Calculated properties

Task: estimate the collision-limit rate theory on ωB97M-V//ωB97X-D3(BJ) result for the gas-phase protolysis Mo(NH2)3Cl2 + NH3 → Mo(NH2)4Cl + HCl (remark: this method missed its lab check on rates; no saddle was found, and the real rate may be far lower; a second search found a slower path, over a saddle).
Answer: log10 of an upper bound on the rate constant in cm³ molecule⁻¹ s⁻¹ (100 °C, high-pressure limit) -19.0, log10 of an upper bound on the rate constant in cm³ molecule⁻¹ s⁻¹ (200 °C, high-pressure limit) -16.7, log10 of an upper bound on the rate constant in cm³ molecule⁻¹ s⁻¹ (300 °C, high-pressure limit) -15.2 and log10 of an upper bound on the rate constant in cm³ molecule⁻¹ s⁻¹ (400 °C, high-pressure limit) -14.1

Q: What does collision theory for hard spheres 5 Å across give for the gas-phase oxidative addition IrCp + HCl → IrHCpCl (remark: not checked against measurements; no saddle was found, and the real rate may be far lower; needs a change of spin, so may be far slower; may be far slower at low pressure)?
A: The log10 of an upper bound on the rate constant in cm³ molecule⁻¹ s⁻¹ (100 °C, singlet path, high-pressure limit) is -9.4, the log10 of an upper bound on the rate constant in cm³ molecule⁻¹ s⁻¹ (200 °C, singlet path, high-pressure limit) is -9.4, the log10 of an upper bound on the rate constant in cm³ molecule⁻¹ s⁻¹ (300 °C, singlet path, high-pressure limit) is -9.3 and the log10 of an upper bound on the rate constant in cm³ molecule⁻¹ s⁻¹ (400 °C, singlet path, high-pressure limit) is -9.3.

Q: What does collision-limit rate theory on ωB97M-V//ωB97X-D3(BJ) give for the exchange reaction ScHCl₂(g) + AlH₃(g) → ScH₂Cl(g) + AlH₂Cl(g) (remark: not checked against measurements; no saddle was found, and the real rate may be far lower; the pair may be trapped as a complex)?
A: The log10 of an upper bound on the rate constant in cm³ molecule⁻¹ s⁻¹ (100 °C, high-pressure limit) is -17.2, the log10 of an upper bound on the rate constant in cm³ molecule⁻¹ s⁻¹ (200 °C, high-pressure limit) is -15.3, the log10 of an upper bound on the rate constant in cm³ molecule⁻¹ s⁻¹ (300 °C, high-pressure limit) is -14.1 and the log10 of an upper bound on the rate constant in cm³ molecule⁻¹ s⁻¹ (400 °C, high-pressure limit) is -13.2.

Task: estimate the collision theory for hard spheres 5 Å across result for the gas-phase oxidative addition RhCp(CO) + SiHCl3 → RhH(SiCl3)Cp(CO) (remark: not checked against measurements; no saddle was found, and the real rate may be far lower; may be far slower at low pressure; a second search found a slower path, over a saddle).
Answer: log10 of an upper bound on the rate constant in cm³ molecule⁻¹ s⁻¹ (100 °C, high-pressure limit) -9.6, log10 of an upper bound on the rate constant in cm³ molecule⁻¹ s⁻¹ (200 °C, high-pressure limit) -9.6, log10 of an upper bound on the rate constant in cm³ molecule⁻¹ s⁻¹ (300 °C, high-pressure limit) -9.5 and log10 of an upper bound on the rate constant in cm³ molecule⁻¹ s⁻¹ (400 °C, high-pressure limit) -9.5